Compound & Symmetry & Method & Remark & Formation energy [eV per atom] \\
\hline
CGeSi₃ & Imm2 & LAK & doubtful: it includes the strain energy of another functional's geometry & 0.24 \\